Computed values

gallium arsenide (GaAs), sodium-on-gallium substitution (Na<sub>Ga</sub>), charge -1, spin 1/2, about C3v symmetry, nucleus: As with 3 Ga at 2.40 to 2.41 Å and 1 Na at 2.65 Å, 4.55 Å from the atom with the most spin, mean of 3 alike by hybrid DFT (HSE06) → quadrupole coupling constant e²qQ/h of ⁷⁵As -121 MHz, electric field gradient asymmetry parameter 0.04, net spin within the atom's Voronoi cell 0.015 electrons, l = 1 component of the spin population in the atom's PAW sphere 0.009 electrons